Computed values

The (10-10) face of hexagonal Pd2Si (11.1 Å slab) was studied in PBEsol (remark: doubtful: it includes the strain energy of another functional's geometry), where its surface energy equals 1.87 J/m^2. Within PBEsol, the (010) face of Si2GeN4 (space group #11) (6.0 Å slab) (remark: doubtful: it includes the strain energy of another functional's geometry) is found to have a surface energy of 2.44 J/m^2. The (0001) surface of dhcp Pd (space group P63/mmc) (11.3 Å film) was studied in optB88-vdW, where its surface energy equals 1.58 J/m^2. When Pd (fcc, Fm-3m) is measured, the mean surface energy is 2.1 J/m². The (11-20) face of CdHgSTe (space group #156) (6.5 Å slab) was studied in PET-OMAD-S (machine-learned potential), where its surface energy equals 0.19 J/m^2. Within vdW-DF-C09, the (001) face of ordered Ge0.5Si0.5O2 (space group #13) (9.3 Å slab) (remark: doubtful: it includes the strain energy of another functional's geometry) is found to have a surface energy of 1.98 J/m^2. Within PET-OMat-S (machine-learned potential), the (100) surface of WP (space group I41md) (9.6 Å film) is found to have a surface energy of 2.15 J/m^2. Within PBEsol, the (11-20) face of ordered ZnSe0.5Te0.5 (space group #160) (4.1 Å slab) is found to have a surface energy of 0.28 J/m^2. Within MACE-MPA-0 (machine-learned potential), the (010) face of LiNb2O5 (space group #59) (12.1 Å slab) is found to have a surface energy of 0.62 J/m^2.